## bare Ir(111), surface Ir atom (bonded to 9 Ir, and to Cl of the adsorbate; 0.1 Å above the adsorbate-free surface's top heavy atom; one of 4 alike) beside intact adsorbed WCl6, coverage 0.98 per nm²
r2SCAN ΔSCF on r2SCAN+rVV10 geometries results
remark: its lab check passed, but had no case like this; at best metastable, as a reacted form is lower
Ir 4f7/2 core-level binding energy (CLBE, Fermi-level reference, aligned to one measured peak): 60.61 eV
Ir 4f7/2 BE shift from the substrate signal: -0.20 eV
initial-state contribution to the Ir 4f7/2 core-level shift relative to the substrate peak: -0.26 eV
final-state contribution to the Ir 4f7/2 core-level shift relative to the substrate peak: 0.06 eV